{"formula": "BaCeAuTe3", "sg": "Cmcm", "xc": "SevenNet-0 (machine-learned potential)", "remark": "without LO-TO splitting", "highest phonon wavenumber at q = 0 (without LO–TO splitting) [cm⁻¹]": 123}
{"formula": "UNi4Al", "sg": "F-43m", "xc": "DFT-PBEsol", "remark": "without LO-TO splitting", "highest phonon wavenumber at q = 0 (without LO–TO splitting) [cm⁻¹]": 382}
{"formula": "BaScP2O8", "sg": "P-3m1", "xc": "DFT-PBEsol", "remark": "without LO-TO splitting", "highest phonon wavenumber at q = 0 (without LO–TO splitting) [cm⁻¹]": 1023}
{"formula": "Pt7Ge3Si", "sg": "P-6m2", "xc": "SevenNet-l3i5 (machine-learned potential)", "remark": "without LO-TO splitting", "highest phonon wavenumber at q = 0 (without LO–TO splitting) [cm⁻¹]": 338}